DFT results

According to ωB97M-V//ωB97X-D3(BJ), the gas-phase reaction WHF5⁻ → WHF4 + F⁻ (remark: not checked against measurements) has a dissociation energy (T = 0 K) of 4.06 eV.
According to ωB97M-V//ωB97X-D3(BJ), the gas-phase dissociation SrCp2⁻ → SrCp + Cp⁻ (remark: not checked against measurements) has a dissociation energy (T = 0 K) of 2.31 eV.
According to ωB97M-V//ωB97X-D3(BJ), the gas-phase dissociation NbO2F⁻ → NbO2 + F⁻ (remark: not checked against measurements) has a dissociation energy (T = 0 K) of 5.11 eV.
According to ωB97M-V//ωB97X-D3(BJ), the gas-phase dissociation Rh(hfac)(C2H4)2⁻ → Rh(C2H4)2 + hfac⁻ (hfac: hexafluoroacetylacetonato) (remark: not checked against measurements) has a dissociation energy (T = 0 K) of 1.52 eV.
At the ωB97M-V//ωB97X-D3(BJ) level, the C2H5⁺ + F dissociation pathway of isolated C2H5F⁺ (parent molecule: fluoroethane) (remark: not checked against measurements) shows a dissociation energy (T = 0 K) of 1.50 eV.
According to ωB97M-V//ωB97X-D3(BJ), the gas-phase dissociation BCl2(NMe2)⁻ → BCl(NMe2) + Cl⁻ (remark: not checked against measurements; the ion is at best metastable; a dipole-bound anion wouldn't show in this basis) has a dissociation energy (T = 0 K) of 0.97 eV.
According to ωB97M-V//ωB97X-D3(BJ), the reaction Si(GeH3)F3⁺(g) → Si(GeH3)F2(g) + F⁺(g) (remark: not checked against measurements) has a dissociation energy (T = 0 K) of 13.81 eV.
At the ωB97M-V//ωB97X-D3(BJ) level, the gas-phase dissociation SiMeI3⁻ → SiI3 + CH3⁻ (remark: not checked against measurements) shows a dissociation energy (T = 0 K) of 4.95 eV.
According to ωB97M-V//ωB97X-D3(BJ), the gas-phase dissociation Mg(EtCp)⁺ → Mg + EtCp⁺ (remark: not checked against measurements; unsure, as CCSD(T) disagrees; a ground state's spin is unsure) has a dissociation energy (T = 0 K) of 3.25 eV.
At the ωB97M-V//ωB97X-D3(BJ) level, the TiI⁺ + Cl dissociation pathway of isolated TiClI⁺ (remark: not checked against measurements) shows a dissociation energy (T = 0 K) of 3.75 eV.
At the ωB97M-V//ωB97X-D3(BJ) level, the gas-phase reaction ZnF(OH)⁻ → Zn(OH)⁻ + F (remark: not checked against measurements) shows a dissociation energy (T = 0 K) of 4.21 eV.
At the ωB97M-V//ωB97X-D3(BJ) level, the dissociation of gaseous Rh(SiH3)(CO)4⁻ into Rh(SiH3)(CO)3⁻ and CO (remark: not checked against measurements) shows a dissociation energy (T = 0 K) of 0.02 eV.